Computed values

When a (110) slab of OsLaRa2O6 [Fm-3m, #225] (6.1-Å-thick slab) is calculated with HSEsol (remark: not the ground state), the largest local spin magnetic moment μ_spin is 1.444 μB.

When CaFeSbO5 [C2/c] is calculated with Hartree-Fock, the largest local spin magnetic moment μ_spin is 4.436 μB.

We ran r2SCAN meta-GGA on PtMnBaO6 [P312, #149] and found that its largest local spin magnetic moment μ_spin is 2.391 μB.

We ran r2SCAN+D3(BJ)-ATM on a freestanding sheet of V2CuF12 [P-1, #2] (1-layer-thick film) and found that its largest local spin magnetic moment μ_spin is 0.797 μB.

When In2NiSc3 [P4/mmm, #123] is calculated with WC (remark: doubtful: a missing or small moment may come from starting with too little spin, or none), the largest local spin magnetic moment μ_spin is 0.000 μB.

We ran DFT (PBEsol) on a neutral Hf self-interstitial in HfMgO3 [R-3, #148] (calculated in a cell of 40 atoms) (remark: doubtful: differences from other cells or methods may come from unequal k-meshes, smearings or other settings) and found that its largest local spin magnetic moment μ_spin is 0.415 μB.

We ran r2SCAN+rVV10 on a (110) slab of inverse Heusler CoFe2Ge (4.0-Å-thick slab) and found that its largest local spin magnetic moment μ_spin is 3.009 μB.

When ReTl2Br6 [C2/m, #12] is calculated with r2SCAN+rVV10 (remark: not the ground state), the largest local spin magnetic moment μ_spin is 2.135 μB.

When double perovskite FeCa2SbO6 is calculated with N12 (remark: not the ground state), the largest local spin magnetic moment μ_spin is 3.870 μB.

We ran TASK on MnB2GeO6 [R-3, #148] and found that its largest local spin magnetic moment μ_spin is 4.676 μB.

We ran r2SCAN+rVV10 on Hf2Zr2VS10 [C2/m] and found that its largest local spin magnetic moment μ_spin is 1.082 μB.

We ran HSE06 hybrid DFT on a Se atom occupying a F lattice site (3-fold site) in KH4F5 [I4_1/a, #88] (site fraction 1/20) (remark: doubtful: the result may have an error that comes from the set-up or the analysis) and found that its largest local spin magnetic moment μ_spin is 0.142 μB.

We ran MVS on a Ge atom occupying a B lattice site (site 1 of 2) in huntite-type Al3YB4O12 (site fraction 1/8) (remark: doubtful: differences from other cells or methods may come from unequal k-meshes, smearings or other settings) and found that its largest local spin magnetic moment μ_spin is 0.365 μB.

We ran optB86b-vdW+U on a Hf atom occupying a vanadium lattice site in α-V2Zn3O8 (site fraction 1/4) and found that its largest local spin magnetic moment μ_spin is 0.152 μB.

When MoCs2OBr5 [I4mm, #107] is calculated with r2SCAN+rVV10, the largest local spin magnetic moment μ_spin is 0.474 μB.

We ran vdW-DF2 on SnVBaF6 [P1, #1] and found that its largest local spin magnetic moment μ_spin is 2.567 μB.

We ran r2SCAN+D3(BJ) on Mg11SbZn6S18 [P1, #1] and found that its largest local spin magnetic moment μ_spin is 0.330 μB.

When CrCs4Se3S [Cm, #8] is calculated with DFT (PBEsol), the largest local spin magnetic moment μ_spin is 1.948 μB and the mixing energy relative to Cs4CrSe4 and Cs4CrS4 in the I-42m structure is 0.026 meV atom⁻¹.

We ran r2SCAN+D3(BJ) on Cu3BaO4 [Cmmm, #65] and found that its largest local spin magnetic moment μ_spin is 0.567 μB.

We ran HISS on a (001) slab of CrGdO3 [Pnma, #62] (10.5-Å-thick slab) (remark: not the ground state) and found that its largest local spin magnetic moment μ_spin is 6.936 μB.

When VNi2PO7 [Cm, #8] is calculated with DFT-LDA, the largest local spin magnetic moment μ_spin is 1.550 μB.

We ran r2SCAN meta-GGA on a W atom occupying a Ge lattice site (site 2 of 3) in triclinic CaGe2O5 (site fraction 1/12) (remark: doubtful: two programs disagree under PBEsol) and found that its largest local spin magnetic moment μ_spin is 0.997 μB.

We ran HSE06 hybrid DFT on a (101) slab of In2FeS4 [I-42m, #121] (4.9-Å-thick slab) and found that its largest local spin magnetic moment μ_spin is 3.392 μB.

We ran HISS on a (11-20) slab of TiNiLa2O6 [R-3, #148] (5.6-Å-thick slab) (remark: not the ground state) and found that its largest local spin magnetic moment μ_spin is 1.725 μB.

We ran AM05+U on a P atom occupying a S lattice site (next to 2 Cu and 1 V) in VCu2RbS4 [Ama2, #40] (site fraction 1/16) (remark: doubtful: the result may have an error that comes from the set-up or the analysis) and found that its largest local spin magnetic moment μ_spin is 0.190 μB.

We ran r2SCAN meta-GGA on a Cd atom occupying an In lattice site (site 4 of 4) in In2BAs3 [P3m1, #156] (site fraction 1/16) and found that its largest local spin magnetic moment μ_spin is 0.092 μB.

We ran HSE06 hybrid DFT on VCs2Cl4Br2 [I4/mmm, #139] and found that its largest local spin magnetic moment μ_spin is 1.069 μB.

We ran HSE06 hybrid DFT on a Mo atom occupying a Mg lattice site in Ta2MgO6 [P4_2/mnm, #136] (site fraction 1/4) (remark: doubtful: two programs disagree under PBEsol) and found that its largest local spin magnetic moment μ_spin is 1.392 μB.

When the (100) surface of CoAl2TeO8 [Cmmm] (9.2 Å film) is calculated with HSE06 hybrid DFT, the largest local spin magnetic moment μ_spin is 2.533 μB.

When a (100) slab of RuRb2Cl5Br [I4mm, #107] (7.0-Å-thick slab) is calculated with HSEsol, the largest local spin magnetic moment μ_spin is 1.524 μB.

We ran HLE16 on La substituting for Mo in 2H-MoS2 [P63/mmc] (1 in 8) and found that its largest local spin magnetic moment μ_spin is 1.012 μB.

When Rb2NaMnH6 [P-3m1] is calculated with TASK (remark: doubtful: differences from other cells or methods may come from unequal k-meshes, smearings or other settings), the largest local spin magnetic moment μ_spin is 3.746 μB.